Calculated properties

Ba2PbTaO6(10-14) surface (R-3); LDA; surface energy per unit area: 0.55 J/m^2
Au2Hg3(111) surface (P4_132); r²SCAN (remark: perhaps lowered by a distortion); surface energy per unit area: 0.23 J/m^2
Na11Ca2Sc2As3 (P-3m1), (0001) surface; r²SCAN; surface energy per unit area: 0.19 J/m^2
zinc-blende AgI(331) surface; r2SCAN+rVV10; surface energy per unit area: 0.20 J/m^2
Be3V2O8(10-10) surface (R3); r²SCAN; surface energy per unit area: 0.91 J/m^2
SiO(SO3) (Pnma), (001) face; r2SCAN+rVV10; surface energy per unit area: 0.17 J/m^2
Ca2Sc4SiSe5(11-2) surface (P2/m); r²SCAN; surface energy per unit area: 0.56 J/m^2
CuCrTe2(0001) surface (P-3m1); r²SCAN; surface energy per unit area: 0.21 J/m^2
beta-Ta(301) surface (P4_2/mnm); r²SCAN; surface energy per unit area: 2.85 J/m^2 [expt.: Ta (Im-3m): mean surface energy 2.5 J/m² (solid at melting point)]
PbSiF6(012) surface (P2/c); r2SCAN+rVV10; surface energy per unit area: 0.50 J/m^2
MgAl2SiP4(211) surface (I-42m); r2SCAN+rVV10; surface energy per unit area: 1.24 J/m^2
Nb2Ni(100) surface (I4/mcm), NM calculation; r²SCAN; surface energy per unit area: 2.66 J/m^2
Cu2GeTe2S(101) surface (Imm2); r²SCAN; surface energy per unit area: 0.28 J/m^2
Ca2Ga2O5(110) surface (Ima2); r²SCAN; surface energy per unit area: 1.38 J/m^2
ThSnNSeI(103) surface (P4/nmm); r²SCAN; surface energy per unit area: 0.42 J/m^2
TmS2(210) surface (P4/nmm); r2SCAN+rVV10 (remark: perhaps lowered by a distortion); surface energy per unit area: 0.77 J/m^2
Mg2InSbTe2(01-12) surface (R3m); r2SCAN+rVV10; surface energy per unit area: 0.46 J/m^2
CuSi2P3 (Cc), (11-1) surface; r²SCAN (remark: may be polar); surface energy per unit area: 1.02 J/m^2
Cs2WO3(SeO3) (Pnma), (012) face; r²SCAN; surface energy per unit area: 0.32 J/m^2
CsAlSb4(001) surface (Pnma); r2SCAN+rVV10; surface energy per unit area: 0.55 J/m^2
MgNbO3(11-20) surface (R-3); r²SCAN; surface energy per unit area: 1.10 J/m^2
ReOs2Al3Ge2(001) surface (P4/mmm); r²SCAN; surface energy per unit area: 1.71 J/m^2
(C2H6)(CH4)(HCl)2(PClF2) (P1), (21-1) face; r2SCAN+rVV10 (remark: perhaps lowered by a distortion); surface energy per unit area: 0.08 J/m^2
BiPd3Te2(10-10) surface (P6_3/mmc); r2SCAN+rVV10; surface energy per unit area: 0.77 J/m^2
Sm11Rh4Hg9(230) surface (Cmmm); r²SCAN; surface energy per unit area: 1.03 J/m^2
Ge3SiS8 (Cc), (001) surface; r2SCAN+rVV10; surface energy per unit area: 0.14 J/m^2
Ta3Ge (Cmcm), (023) surface; r²SCAN; surface energy per unit area: 2.59 J/m^2
SeO2(201) surface (P4_2/mbc); r²SCAN; surface energy per unit area: 0.24 J/m^2
Cu4B4TeSe7(100) surface (P1); r²SCAN; surface energy per unit area: 0.23 J/m^2
InNb4O6 (P4/mmm), (001) surface; r²SCAN; surface energy per unit area: 0.56 J/m^2
BaSrTi2O6 (R3m), (01-12) surface; r2SCAN+rVV10 (remark: may be polar); surface energy per unit area: 1.40 J/m^2
α-Zn3V2O8(130) surface; r²SCAN; surface energy per unit area: 0.69 J/m^2